Crystal; Symmetry; experiment; Theory; Formation energy from the elements [eV atom⁻¹]
CdGaPS; R3m; -; DFT-r2SCAN; -0.63
NaCrSi2O6; C2/c; -; r2SCAN+U; -2.83
Sr2Mn(PO4)(P2O7); P21/c; -; r2SCAN+U; -2.85
CoScTe; F-43m; -; DFT-r2SCAN; -0.77
Mg5Se4S; R-3m; -; r2SCAN+rVV10; -1.51
V3Si2O8; Cmce; -; DFT-HSE06; -2.77
antiperovskite La3InN; Pm-3m; -; DFT-r2SCAN; -1.04
Cr5B3; I4/mcm; formation enthalpy = -248.9 kJ/mol (tetragonal, 298 K); DFT-PBEsol; -0.47